When As substituting for S in Al2SSe2 (space group I41md) (1 in 6) is calculated with optPBE-vdW (remark: doubtful), the calculated max. energy gap near EF is 1.437 eV.

When erbium substituting for cadmium in CdSe (space group Fm-3m) (1-in-16 replacement) is calculated with PBEsol, the substitution energy E_sub is -3.48 eV.